1. ZnTe (100) with a Ta2Si (211) overlayer: r2SCAN+rVV10 with HSE06 band edges (remark: this method failed a lab check: a barrier's change between two metals on one substrate) electron injection barrier 1.63 eV, hole injection barrier 0.403 eV